Simulation summary

r²SCAN+rVV10 predicts that tetragonal La-Rh-Bi compound LaRhBi2 in I4/mmm has an average QTAIM charge of La of 1.50 e, an average QTAIM charge of Rh of -0.71 e and an average QTAIM charge of Bi of -0.39 e.
r2SCAN predicts that orthorhombic ThCo2GeC in Cmcm has an average QTAIM charge of Th of 1.98 e, an average QTAIM charge of Co of -0.03 e, an average QTAIM charge of Ge of -0.52 e and an average QTAIM charge of C of -1.40 e.
r2SCAN predicts that BaSn2 in P-3m1 has an average QTAIM charge of Ba of 1.24 e and an average QTAIM charge of Sn of -0.62 e.
r²SCAN+rVV10 gives trigonal chromium selenide (CrSe2) in P-3m1 an average QTAIM charge of Cr of 1.20 e and an average QTAIM charge of Se of -0.60 e.
r²SCAN+rVV10 gives orthorhombic Sr4PSe2 in Cmcm an average QTAIM charge of Sr of 1.38 e, an average QTAIM charge of P of -2.10 e and an average QTAIM charge of Se of -1.56 e.
r2SCAN gives orthorhombic Tb-Pd-Ga compound TbPd2Ga in Pnma an average QTAIM charge of Tb of 1.63 e, an average QTAIM charge of Pd of -0.88 e and an average QTAIM charge of Ga of 0.13 e.
r2SCAN gives CaLaCuSi3 in Fmmm an average QTAIM charge of Ca of 1.40 e, an average QTAIM charge of La of 1.47 e, an average QTAIM charge of Cu of -0.61 e and an average QTAIM charge of Si of -0.75 e.
r2SCAN predicts that monoclinic strontium rhodium carbide (Sr3RhC4) in C2/m has an average QTAIM charge of Sr of 1.42 e, an average QTAIM charge of Rh of -0.66 e and an average QTAIM charge of C of -0.90 e.
r2SCAN gives triclinic SrLaTa2O3N3 in P1 an average QTAIM charge of Sr of 1.58 e, an average QTAIM charge of La of 2.06 e, an average QTAIM charge of Ta of 2.75 e, an average QTAIM charge of O of -1.37 e and an average QTAIM charge of N of -1.67 e.
r2SCAN predicts that YMg11 in I41/amd has an average QTAIM charge of Y of 1.40 e.
r²SCAN+rVV10 gives K(NH3)2NH2 in C2221 an average QTAIM charge of K of 0.85 e, an average QTAIM charge of N of -1.25 e and an average QTAIM charge of H of 0.36 e.
r2SCAN predicts that orthorhombic magnesium palladium arsenide (MgPd14As) in Amm2 has an average QTAIM charge of Mg of 1.62 e, an average QTAIM charge of Pd of -0.12 e and an average QTAIM charge of As of 0.05 e.